First-principles data

interstitial C near the interface of nitrided SiO2 on 4H-SiC(11-20) (0.1 Å into the amorphous SiO2 from interface 2, bonded to 1 H + 1 N + 1 Si at charge +2, bonded to 1 O + 2 Si at charge -2) was studied in HSE06 (remark: one site in one model; the defect moves or rebonds away from this site), where its net spin moment (charge state 0) equals 0.00 μB, its length of the C atom's shortest bond, to H (charge state 0) equals 1.088 Å and its intrinsic atomic orbital (IAO) charge of the C atom (charge state 0) equals -0.59 e.
Within r²SCAN, an oxygen–carbon defect pair (O_i–C_i) in 4H-SiC (4H polytype, charge -1, Cs symmetry, atom: the defect's O, with 1 C and 3 Si as neighbours) is found to have an on-site force constant (stiffest axis, with all other atoms held) of 34.0 eV/Å², an on-site force constant (middle axis, with all other atoms held) of 19.8 eV/Å² and an on-site force constant (softest axis, with all other atoms held) of 18.5 eV/Å².
Within PBEsol on HSE06 geometries, aluminum-site palladium in alpha-Al2O3 in No. 167 (charge -1, spin 1, about C3 symmetry, nucleus: Al with 6 O at 1.81 to 1.99 Å, 3.56 Å from the atom with the most spin, mean of 3 alike) (remark: the isotropic part lacks core polarization) is found to have an isotropic ²⁷Al hyperfine coupling a of 2.03 MHz and an axial ²⁷Al hyperfine coupling b (A∥ = a + 2b) of 0.53 MHz.
The reaction Si-O + HBr → Si-Br + H-O of one molecule with one Si-O bond in organosilicate glass (SiCOH) with one methyl group to three Si (modelled as Si30C10O55H30) (at one 1.62 Å bond picked as typical, with the attacked Si bonded to 4 O, and the leaving O to 2 Si at an angle of 137° to the bond) was studied in PBE0-D3(BJ) on r²SCAN+rVV10 geometries (remark: not checked against measurements; the glass is a bond-switching model), where its energy of the molecule beside the bond before it reacts (relative to the free gas and the empty glass) equals -0.01 eV.
The reaction Si-H* + Ge2H6 → Si-GeH3* + GeH4 (ligand exchange on a hydrogen-ended surface; GeH3 = germyl) on hydrogen-passivated Si(100)-2×1 surface with one H bonded to each dimer Si atom (lateral cell size 1.18 nm²) was studied in transition-state theory on HSE06-D3(BJ)//r²SCAN+rVV10 (remark: not checked against measurements), where its log10 of the rate constant of crossing the barrier in s⁻¹ (from the adsorbed state, 300 °C) equals -7.9 and its log10 of the rate constant of crossing the barrier in s⁻¹ (from the adsorbed state, 400 °C) equals -4.8.
Within HSE06, aluminum-site titanium in Al3InAs4 in No. 215 (atomically ordered alloy) (remark: less sure for a partly filled d or f shell; this method missed its lab check) is found to have a transition level above valence band (+1/0) of 0.50 eV, a transition level below conduction band (+1/0) of 1.65 eV, a transition level above valence band (0/-1) of 1.59 eV and a transition level below conduction band (0/-1) of 0.56 eV.
the first transition state in the aqueous oxidation of the Si-C bond of Si(OH)F2-CH2SiH3 (a cluster model of SiC or SiCO) by peracetic acid (3 further explicit waters, etchant at 1 mol/L, multistep oxidation; at this point: Si-O forms and H transfer) was studied in B3LYP-D4/C-PCM, where its Si-C distance (bond to the leaving group) equals 1.853 Å, its magnitude of the imaginary frequency equals 382 cm-1, its Si-O distance (forming bond) equals 2.115 Å and its angle between the forming bond and the bond to the leaving group equals 84 degrees.
Within r²SCAN+rVV10//rev-vdW-DF2, HCOOH(ads) → HCOO(ads) + H(ads) on Ru(10-15) with 0.6 nm⁻² of preadsorbed para-cymene (1.69 nm² cell, cymene: p-cymene) (remark: the same calculation in rev-vdW-DF2 missed its lab check on clean surfaces' barriers; the search may have missed a lower arrangement of the layer) is found to have a reverse activation barrier from the separately adsorbed products of 1.84 eV.
Within r²SCAN+rVV10, Ge-doped Cu(111)/bilayer graphene coincidence interface (solute density one per 0.66 nm², 12:13 coincidence cell, 16.1° rotation, graphene strained by -1.5% and -1.5%) (remark: not checked against measurements; an idealized interface, with no sites tried inside the graphene) is found to have a free-surface segregation energy from a substitutional site in bulk Cu (negative if bound) (solute on the Cu fracture surface) of -0.85 eV.
a rutile TiO2 supercell of 16 formula units containing 1 titanium vacancy and 4 V substituting for Ti (lowest-energy configuration found, relaxed to zero stress, space group C2, parent rutile axes with a ≤ b) was studied in LDA (remark: not checked against measurements; functionals disagree on how polar it is; undoped rutile TiO2 comes out much too soft; includes local shifts around the defects), where its mean polar displacement of Ti along a equals 0.006 Å, its mean polar displacement of Ti along b equals 0.006 Å and its mean polar displacement of Ti along c equals 0.000 Å.
the F-43m InAs host with calcium incorporated at 1.56% of the indium lattice positions (2.8×10²⁰ cm⁻³) (neutral dopants in a periodic supercell, lattice constants fixed at the undoped r2SCAN+rVV10 values, without SOC) was studied in TASK on r²SCAN geometries (remark: not checked against measurements), where its dopant scattering potential for holes (rms matrix element times cell volume, between states 0.45 Å⁻¹ apart and 0.17 eV from the band edge) equals 28 eV Å³.
A Ga atom (bonded to 4 O; 2.84 Å from the defect) at an O vacancy (charge +2; the missing O was bonded to 3 Ga; nearest metals Ga at 2.1 Å, Ga at 2.1 Å, Ga at 2.6 Å, Ga at 2.8 Å and Zn at 2.9 Å) in amorphous Ga-Zn oxide (Ga:Zn = 2:1) was studied in LAK on r²SCAN geometries (remark: such values missed their lab check; a learned potential made the glass), where its quadrupole coupling C_Q of ⁷¹Ga equals -18.5 MHz.
Within r²SCAN + T-matrix and Boltzmann transport, Au on Hf's site in monoclinic HfO2 in P21/c (charge -3, Au relaxed off the site, like an interstitial beside a vacancy, no free-carrier scattering, 1e20 defects/cm³) (remark: this method missed its lab check on dopants that give free carriers; the host's anharmonic force constants fit less well than usual) is found to have a mean phonon-defect scattering rate from the mass change alone (1.5 THz) of 0.015 ns⁻¹, a mean phonon-defect scattering rate from the mass change alone (2 THz) of 0.061 ns⁻¹, a mean phonon-defect scattering rate from the mass change alone (3 THz) of 0.57 ns⁻¹, a mean phonon-defect scattering rate from the mass change alone (4 THz) of 1.4 ns⁻¹, a mean phonon-defect scattering rate from the mass change alone (6 THz) of 1.7 ns⁻¹ and a mean phonon-defect scattering rate from the mass change alone (8 THz) of 0.41 ns⁻¹.
Diffusion of interstitial iodine in Pd in No. 225 was studied in r²SCAN+rVV10 + harmonic transition-state theory on rescaled r²SCAN geometries and vibrations (remark: not checked against measurements; run without spin, though r2SCAN would give the crystal moments; the small cell strains the interstitial, raising its energy; the small cell strains the saddle, raising its energy; one saddle of the network is mostly a move of host atoms, with an assumed prefactor; most of the impurity would be trapped at vacancies, so a measured diffusivity would be lower), where its log10 of the diffusivity in m²/s (100 °C) equals -13.4, its log10 of the diffusivity in m²/s (400 °C) equals -10.1, its log10 of the diffusivity in m²/s (800 °C) equals -8.7, its activation energy of diffusion (Arrhenius slope at 400 °C) equals 0.54 eV and its log10 of the diffusion prefactor D0 in m²/s (400 °C) equals -6.1.
Within PBEsol ΔSCF on r²SCAN+rVV10 geometries, an O atom (in C2H5O; bonded to C, and to 3 Ti of the surface) of reacted EtOH (split into C2H5O (on Ti) and H (on Ti)) on bare Ti(0001) slab (coverage 0.84 × 10¹⁴ cm⁻²) (remark: its lab check passed, but had no case like this; other products may be lower) is found to have a core-level O 1s binding energy (from the Fermi level, calibrated to one measured line) of 532.46 eV.
Within r²SCAN, one fluorine atom captured by a single vacancy in Nb in No. 229 (F coordinated by 5 Nb) (remark: not checked against measurements) is found to have a binding energy of interstitial F to the vacancy (positive if they attract, without zero-point energy) of 1.63 eV and a binding energy of interstitial F to the vacancy (positive if they attract, with zero-point energy) of 1.64 eV.
A surface Mg atom (bonded to 5 O, and to F of the adsorbate; 0.3 Å above the adsorbate-free surface's top heavy atom) beside reacted XeF2 (split into Xe (with no bond to the surface) and 2 × F (on Mg)) on clean MgO(100) slab (coverage 0.71 × 10¹⁴ cm⁻²) was studied in r²SCAN+rVV10 (remark: other products may be lower), where its shortest bond length Mg-O equals 2.09 Å, its longest bond length Mg-O equals 2.39 Å and its bond length Mg-F (to the adsorbate) equals 2.05 Å.
Within HSE06 on r²SCAN geometries, an O atom (bonded to 1 In, 1 Ga and 2 Zn; 3.84 Å from the defect) at interstitial H (charge +1; as a hydroxyl; nearest metals In at 2.5 Å, In at 2.7 Å, In at 2.8 Å, Zn at 2.9 Å and Zn at 3.1 Å) in amorphous InGaZnO_x (In/Ga/Zn molar ratio 2/1/3) (remark: such values missed their lab check; a learned potential made the glass; the sign means little, as η is near 1) is found to have a quadrupole coupling C_Q of ¹⁷O of -2.82 MHz.
An H atom (neighbours Ga at 1.60 Å (which has 4 O); nearest O at 2.34 and 2.55 Å) at interstitial H (charge -1; as H on metal; nearest metals Ga at 1.6 Å, Ga at 2.9 Å, In at 2.9 Å, In at 3.0 Å and Ga at 3.2 Å) in amorphous In-Ga oxide (In:Ga = 3:1) was studied in r²SCAN (remark: such values missed their lab check, which had only other elements; a learned potential made the glass; usually not the lowest form at this charge), where its quadrupole coupling C_Q of ²H equals 0.059 MHz and its field-gradient asymmetry η equals 0.07.
Within PBEsol ΔSCF on r²SCAN+rVV10 geometries, an N atom (in H3N2; bonded to H and N, and to In of the surface) of the adsorbed product of the step N2H4 → NHNH2* + H* (N2H4 dissociates at a bond to H) on clean InP(110) slab (coverage 0.68 × 10¹⁴ cm⁻²) (remark: its lab check passed, but had no case like this; the product may have lower forms) is found to have a core-level N 1s binding energy (from the vacuum level of the adsorbate-free surface, calibrated to one measured line) of 402.79 eV.
S trapped at a vacancy in Ni in Fm-3m (ferromagnetic, vacancies in equilibrium, under 1 bar each of H2S and H2, if no compound forms) was studied in PBEsol on rescaled RPBE geometries (remark: not checked against measurements), where its log10 of the solubility in S atoms per host atom (100 °C) equals -3.8 and its log10 of the solubility in S atoms per host atom (400 °C) equals -2.4.
Within HISS, interstitial H near the interface of HfO2/SiO2 on Si(001) (0.5 Å into the amorphous SiO2 from interface 4, the lower (001) face of Si against SiO2, bonded to 1 O at charge +1, bonded to 1 Si at charge -1, Fermi level at the VBM of Si, against H2 molecules) (remark: one site in one model; its rebonding leaves an atom further out short of a bond; not checked against measurements) is found to have a formation energy (charge 0) of 1.61 eV.
A vacancy–magnesium defect pair (v_O–Mg_Hf) in ZrHfO4 in No. 7 (2Hf+1Zr-coordinated O site (mean 2.11 Å), net spin polarization 0 μB in the +2 charge state and 1 μB in the +1 charge state) was studied in HISS (remark: a lower electronic state was found; one charge is never the lowest (negative U); one vibration describes it poorly; the carrier changes its orbital on the way; such barriers missed their lab check, and real ones can be far lower), where its Marcus capture barrier (electron capture at charge +2) equals 0.03 eV.
the reaction cyclo[C(CH3)(NCH3)N(CH3)Si]* → SiC(CH3)(NCH3)2* on Ni/Si-terminated NiSi(010) (axes b < a < c) was studied in rev-vdW-DF2 (remark: not checked against measurements; a bond is so stretched that an adsorbate may be little more than its pieces; the surface itself rearranges; a pose that displaces a surface atom is lower), where its reaction energy (each species adsorbed separately) equals -0.05 eV.
The reaction Ga* + F* + Si(CH3)3(OCH3)(g) → Ga(OCH3)* + SiF(CH3)3(g) at a top Ga atom (originally bonded to 3 N and 3 F) on GaN(0001) with three F for every four top Ga atoms (A = 1.40 nm² per surface cell) was studied in ωB97M-V//r²SCAN+rVV10 (remark: not checked against measurements; the polar slab has an unscreened field), where its reaction energy of the ligand's uptake equals -0.78 eV.
the reaction Ti(CH3NCH2)(N(CH3)2)3* → Ti(N(CH3)2)3* + CH3NCH2* on Si/Ti-terminated C54-TiSi2(131) (axes a < b < c) was studied in rev-vdW-DF2, where its Ti-N distance in the transition state (breaking bond) equals 2.71 Å, its magnitude of the transition state's imaginary frequency (rigid slab) equals 159 cm-1, its net Bader charge on the adsorbate in the transition state equals -1.29 e and its zero-point correction to the forward barrier equals 0.00 eV.
Within r²SCAN, a Ga atom (bonded to 4 O; 3.08 Å from the defect) at interstitial H (charge +1; as a hydroxyl; nearest metals Ga at 2.4 Å, In at 2.6 Å, In at 2.7 Å, In at 3.0 Å and Ga at 3.1 Å) in a-InGaO (In:Ga = 1:2) (remark: not checked against measurements; a learned potential made the glass; without the cell's charged background, about 0.2 eV higher per unit of positive charge; with the core hole its sign may differ) is found to have an initial-state Ga 1s binding-energy shift (relative to its element's mean in the defect-free film) of 0.30 eV and an initial-state Ga 1s binding-energy shift (relative to the same atom without the defect) of 0.10 eV.
Nitrogen-site phosphorus in wurtzite AlN (net magnetization 0 μB (q = +4), 1 μB (q = +3)) was studied in r²SCAN (remark: it has rearranged away from the named sites; the same atoms are lower as another defect; an unsure charge correction; one charge would lose its carrier to a band; such values missed their lab check), where its relaxation energy (charge +3, from the geometry of charge +4) equals 2.64 eV.
The band of the symmetric Si-N stretch of NH bonded to two Si (mixed with the motion of the slab's own bonds; one mode per cell) at the reacting site after the step N-H* + SiCl4 → N-SiCl3* + HCl on (0001)-oriented β-Si3N4 with 6.0 NH2 and 6.0 NH surface species per nm² (A_cell = 1.5 nm²) was studied in PBEsol (remark: not checked against measurements; the product may have lower forms; less sure, as it couples to atoms that were held), where its infrared intensity (per cell, field normal to the surface) equals 14 km/mol.
Gold at an interstitial site in Al7ScN8 in No. 8 (atomically ordered alloy) was studied in r²SCAN with HSE06 band edges (remark: a lower state may be missing; spin-orbit coupling matters here, and is left out; less sure for a partly filled d or f shell; the host's gap may be too narrow), where its transition level above valence band (+1/-1) equals 3.94 eV and its transition level below conduction band (+1/-1) equals 1.41 eV.
An O atom (bonded to 2 In and 1 Ga at 1.82 to 2.08 Å) in amorphous In-Ga oxide (In:Ga = 1:5) (defect-free, quenched sample 5) was studied in LAK on r²SCAN geometries (remark: such values missed their lab check; a learned potential made the glass), where its quadrupole coupling C_Q of ¹⁷O equals 4.50 MHz.
Within r²SCAN, the near-interfacial C-on-O defect (H added) in Al2O3 (amorphous) on In2O3(001) (bixbyite) (in the amorphous Al2O3, 0.4 Å away from interface 1) (remark: one site in one model; includes a wider rearrangement of the stack; the passivant doesn't stay bonded at the defect; an unsure charge correction; not checked against measurements) is found to have a passivation reaction energy (negative if exothermic) exchanging atoms with H2 molecules (Fermi level at mid-gap of bixbyite In2O3) of -1.69 eV.